Calculated properties

r2SCAN+D3(BJ) predicts that the (100) surface of Cd2ZnSSe2 (I-4m2) (6.3 Å film) has a surface energy σ of 0.6 J/m2.
AM05 predicts that Sc₂In₂AlN₅ (010) (Imm2, no. 44) (4.6 Å slab) (remark: doubtful: it includes the strain energy of another functional's geometry) has a surface energy σ of 1.1 J/m2.
PBEsol gives the (0001) surface of 4H-Ag (P63/mmc) (11.7 Å film) a surface energy σ of 1.0 J/m2. Measurements on Ag (Fm-3m) find a mean surface energy of 1.14 J/m² (crystal-vapour).
r2SCAN gives the (001) surface of TiGeSi (C2/c) (10.8 Å film) a surface energy σ of 1.8 J/m2.
r2SCAN gives the (11-20) surface of TiCrSb2 (P-3m1) (4.0 Å film) (remark: doubtful: it includes the strain energy of another functional's geometry) a surface energy σ of 0.9 J/m2.
PET-OMat-S (machine-learned potential) gives Si₃CGe₂ (112̄0) (P3m1, no. 156) (5.5 Å slab) a surface energy σ of 0.7 J/m2.
PBE+rVV10L predicts that SrPd₂As₂ (100) (I4/mmm, no. 139) (6.7 Å slab) (remark: doubtful: it includes the strain energy of another functional's geometry) has a surface energy σ of 1.0 J/m2.
PBEsol predicts that the (110) surface of CsTlClI (P4mm) (17.1 Å film) has a surface energy σ of 0.1 J/m2.